Simulation summary

- NiSi (nickel monosilicide) (space group F-43m), at 12 gigapascals: WC density of states N(E) averaged over approximately EF ± 0.2 eV 0.437 states/eV per atom, Fermi-surface average of vF 9.041 10⁵ m/s
- Ba1 Pb6 Zr1 (space group P4/mmm): revPBE density of states N(E) averaged over approximately EF ± 0.2 eV 0.692 states/eV per atom
- PdPtSbCd (space group P3m1): revTPSS density of states N(E) averaged over approximately EF ± 0.2 eV 0.447 states/eV per atom, Fermi-surface average of vF 8.115 10⁵ m/s
- Ca2Ge (dicalcium germanide) (space group P63/mmc), at 8 gigapascals: DFT (LDA) density of states N(E) averaged over approximately EF ± 0.2 eV 0.083 states/eV per atom